Simulation summary

r²SCAN+rVV10 predicts that R-3m Sb2Te3(0001) on I4/mmm Rb2HgO2(110) has a work of separation of 0.286 J/m², a shortest distance across of 3.36 Å and an interface dipole of 0.703 eV.

r²SCAN+rVV10 with HSE06 band edges gives an AlSb(110) [F-43m]/YF3(010) [Pnma] heterostructure a valence offset (film less substrate) of 6.99 eV and a conduction offset (film less substrate) of -1.77 eV.

a dielectric-dependent hybrid with spin–orbit coupling predicts that the SrHfO3/SrSnO3 heterojunction (substrate: SrSnO3(001)) has a hole barrier from the first layer into the second of 0.148 eV, a calculated first layer's gap of 6.39 eV and a calculated second layer's gap of 4.28 eV.

r²SCAN+rVV10 with HSE06 band edges predicts that Nb2AlC(0001) [P63/mmc] on AlInP2(112) [P-4m2] [zincblende (110)], coincidence cell 3 (remark: this method failed a lab check: a barrier's change between two metals on one substrate) has an electron barrier of 0.736 eV and a hole barrier of 1.45 eV.

r²SCAN+rVV10 with HSE06 band edges gives a KZnF3(110) [Pm-3m]/SrTiO3(110) [Pm-3m] heterostructure, coincidence cell 2 a valence offset (film less substrate) of -1.89 eV and a conduction offset (film less substrate) of 1.15 eV.

r²SCAN+rVV10 with HSE06 band edges gives monolayer GeSe on Os(10-10) (remark: the sheet didn't stay whole; this method failed a lab check: a barrier's change between two contacts, against spectra) an electron barrier of 0.966 eV and a hole barrier of 0.904 eV.

r²SCAN+rVV10 predicts that I41/amd Sn(110) on Fd-3m La2Hf2O7(110), fit 2 has a shortest distance across of 2.13 Å and an interface dipole of 1.59 eV.

r²SCAN+rVV10 predicts that TiN(100) [Fm-3m] on top of AlInAs2(001) [P-4m2] [zincblende (100)] has a shortest distance across of 2.52 Å and an interface dipole of -1.40 eV.

r²SCAN+rVV10 with HSE06 band edges gives a CaSnF6(01-12) [R-3]/As2Te3(100) [C2/m] heterostructure a valence offset (film less substrate) of -6.49 eV and a conduction offset (film less substrate) of 0.812 eV.

r2SCAN meta-GGA gives rock-salt LaO (space group Fm-3m) a bulk modulus of 135 GPa.

r²SCAN+rVV10 predicts that BaZrO3(110) [Pm-3m] on top of BeSe(110) [F-43m] has a work of separation of 1.50 J/m², a shortest distance across of 1.53 Å and an interface dipole of -1.96 eV.

r²SCAN+rVV10 gives Ti(0001) [P63/mmc] on top of InSe(0001) [P-6m2] a shortest distance across of 2.48 Å and an interface dipole of -0.704 eV.

r²SCAN+rVV10 with HSE06 band edges predicts that P63mc PbI2(0001) on F-43m GaAs(111)B has a valence offset (film less substrate) of -2.43 eV and a conduction offset (film less substrate) of -1.54 eV.

r²SCAN+rVV10 with HSE06 band edges gives a Si(110) [Fd-3m]/SrMg2As2(0001) [P-3m1] heterostructure, coincidence cell 2 a valence offset (film less substrate) of 0.210 eV and a conduction offset (film less substrate) of -0.532 eV.

r²SCAN with HSE06 band edges gives a GdSi contact to GaP(110) (remark: this method failed a lab check: a barrier's change between two contacts on one III–V crystal; this method failed a lab check: a barrier's change between two nitrides or other such compounds on Si or Ge; 4f levels left out) an electron barrier of 1.56 eV and a hole barrier of 0.674 eV.

G₀W₀@r²SCAN (with r²SCAN's spin-orbit coupling added) predicts that Ba3Mo2O9 (space group R-3m) has a calculated least direct gap by G0W0 with spin-orbit coupling of 3.62 eV and a calculated excess of the least direct gap over the band gap by G0W0 with spin-orbit coupling of 0.00 eV.

r²SCAN+rVV10 with HSE06 band edges predicts that the GaSe/In2Se3-tet vdW heterojunction has an electron barrier from the lower sheet into the upper of 0.618 eV.

r²SCAN+rVV10 gives Ag3AsS4(010) [Pmn21] on top of Cs2HgO2(101) [I4/mmm] a work of separation of 0.221 J/m², a shortest distance across of 3.47 Å and an interface dipole of 1.44 eV.

r²SCAN+rVV10 gives Al(110) [Fm-3m] on top of Mo(110) [Im-3m], coincidence cell 2 a work of separation of 4.13 J/m², a shortest distance across of 2.58 Å and a contact potential of -0.706 eV.

r²SCAN+rVV10 with HSE06 band edges predicts that CoS2(100) [Pa-3] on NaInS2(10-14) [R-3m] (remark: this method failed a lab check: a barrier's change between two metals on one substrate) has an electron barrier of 1.28 eV and a hole barrier of 1.53 eV.

r²SCAN+rVV10 predicts that K3As(10-10) [P63/mmc] on top of CuInSe2(103) [I-42d] has a work of separation of 1.06 J/m², a shortest distance across of 2.46 Å and an interface dipole of -2.84 eV.

r²SCAN+rVV10 with HSE06 band edges gives F-43m YPtSb(110) on F-43m ThNiSn(110) a valence offset (film less substrate) of 0.510 eV and a conduction offset (film less substrate) of 0.921 eV.

r2SCAN meta-GGA gives CsY2F7 (space group Cmmm) a net magnetic moment of 0.00 μB/atom.

r2SCAN meta-GGA gives a Ta3Pt/a-ZrO2 gate stack (remark: a learned potential made the glass; this method failed a lab check: effective work function on HfO₂) an effective work function of 3.91 eV.